PbZnTe2 (R3m) by rVV10 -> formation energy -0.2 eV per atom
Pt-Pd-Sn compound Pt$_2$Pd$_8$Sn (#12), (001) facet, 17.8 Å film by optB88-vdW -> density of states within about 0.2 eV of the Fermi level 1.357 states/eV per atom
Zr3Ga5 (Cmcm), Hg substituting for Ga (site 1 of 3), 1 in 20 by HSE06 hybrid DFT -> density of states within about 0.4 eV of the Fermi level 0.313 states/eV per atom
Yb2MnSe4 (Fd-3m), neutral Mn-on-Yb antisite, 28-atom cell by DFT (PBEsol) (remark: doubtful) -> density of states within about 0.4 eV of the Fermi level 2.336 states/eV per atom, net spin moment of the cell 17 μB
BaAu2InBi (I-4m2), (100) surface, 9.4 Å film by r²SCAN+D3(BJ)-ATM+SOC -> work function 3.7 eV
SbTe5 (P2/m), neutral Te-on-Sb antisite, 48-atom cell by HISS -> density of states within about 0.4 eV of the Fermi level 0.297 states/eV per atom
Pd-Ag compound PdAg$_2$ (#139), (001) facet, 17.8 Å film by r²SCAN+SOC -> density of states within about 0.2 eV of the Fermi level 0.342 states/eV per atom
potassium gold carbide KAuC$_2$ (#123), Ag$_\text{Au}$, 1 in 8 by vdW-DF (remark: doubtful: it includes the strain energy of another functional's geometry) -> substitution energy 0.7 eV
CaGe2O5 (Pbam), Sn substituting for Ge (6-fold site), 1 in 8 by HSE06 hybrid DFT -> calculated widest gap near the Fermi level 4.712 eV, calculated gap between filled and empty levels 4.712 eV
Sc-Co-Rh-Pt compound Sc$_3$Co$_2$RhPt$_6$ (#12) by DFT (PBEsol) -> volume 15 Å³ per atom
Sr-Cu compound Sr$_2$Cu (#62), Ba$_\text{Sr}$ (site 1 of 2), 1 in 16 by HISS -> density of states within about 0.4 eV of the Fermi level 0.706 states/eV per atom
cesium sodium scandium hydride Cs$_2$NaScH$_6$, film, in (110) orientation,, about 9 Å thick, with I for the outermost H by HSEsol -> calculated band gap 0.0 eV
magnesium cadmium telluride MgCd$_2$Te$_3$ (#36), (110) facet, 13.5 Å film by sX-LDA -> ionization energy 6.1 eV
lithium tin bromide LiSnBr$_3$, atomically thin sheet by HSE03 -> calculated widest gap near the Fermi level 3.414 eV, calculated gap between filled and empty levels 3.414 eV
magnesium nickel oxide Mg$_2$NiO$_3$ (#164), neutral V$_\text{Mg}$, 54-atom cell by M05-2X -> calculated widest gap near the Fermi level 5.475 eV, calculated gap between filled and empty levels 2.111 eV, net spin moment of the cell 16 μB, largest spin moment on one atom 1.769 μB
Cr2Pd2C, (10-11) film, about 7 Å thick (on the ordered crystal's own axes), with Fe for the outermost Cr by DFT (PBEsol) -> work function 4.8 eV